Calculated properties

compound, symmetry, system, functional, result, measured
Ti2Ta2CoAl7, Imm2, -1.5% biaxial strain in the (001) plane, DFT (PBEsol), "density of states within about 0.4 eV of the Fermi level 0.588 states/eV per atom; spin polarisation near the Fermi level -1.80 %; largest spin moment on one atom 0.415 μB; energy relative to the unstrained cell 5.517 meV/atom; mean in-plane stress, positive in tension -3.934 GPa", -
In2O3, C2/m, +1.5% biaxial strain in the (001) plane, GW (G₀W₀@r2SCAN), calculated smallest direct gap 1.734 eV, "unstrained In2O3 (bixbyite, Ia-3): band gap 2.9 eV (direct)"
Zn3PbTe4, R3m, -, HSE06 hybrid DFT, lattice constant a 4.387 Å; lattice constant c 47.17 Å; density 5.789 g/cm³; mean distance to the nearest neighbour 2.716 Å, -
NbTa2HfC3, R3m, -, PET-OMat-S (machine-learned potential), shear modulus (Hill average) 103.6 GPa; Young's modulus (Hill average) 270.4 GPa; elastic constant C11 435.4 GPa; elastic constant C12 134.9 GPa; elastic constant C13 136.9 GPa; elastic constant C33 396.2 GPa, -
AuYOS, Cmme, -1% biaxial strain in the (001) plane, OFR2, volume 17 Å³/atom, -
Ti3HfSi2Ge2, Pm, -, PET-MAD-S 1.6 (machine-learned potential), formation energy -0.7 eV/atom, -
P8Se11S, P1, -, r2SCANh, calculated smallest direct gap 2.699 eV, -
BeZn5Se2Te4, P3m1, -, SCAN, mean electron effective mass 0.14 m_e, -
Rh4Co4W, Cm, -1% biaxial strain in the (100) plane, r2SCAN meta-GGA, density of states within about 0.2 eV of the Fermi level 1.033 states/eV per atom; spin polarisation near the Fermi level -44.85 %; largest spin moment on one atom 1.889 μB, -
Li12As2BiP, Imm2, -, AK13, calculated smallest direct gap 2.376 eV, -
AlNi12P3, P4/mmm, -1.6% biaxial strain in the (100) plane, HISS, calculated band gap 0.0 eV, -
SiGeS4, I-4, -, DFT-LDA, mean electron effective mass 1.05 m_e, -
BiCd2AcO6, R3, -, MACE-MPA-0 (machine-learned potential), bulk modulus 102 GPa, -
PtMo3S4Te4, R3m, -, BEEF-vdW, density of states within about 0.4 eV of the Fermi level 0.360 states/eV per atom, -
NbCo2Ge2, P4/mbm, -, revTPSS, calculated band gap 0.0 eV, -
PbPdZr, F-43m, on the lattice of TiPdPb, MACE-MPA-0 (machine-learned potential), shear modulus (Hill average) 40.13 GPa; Young's modulus (Hill average) 110.6 GPa; elastic constant C11 192.4 GPa; elastic constant C12 131.3 GPa; elastic constant C44 48.18 GPa; Poisson's ratio (Hill average) 0.378, -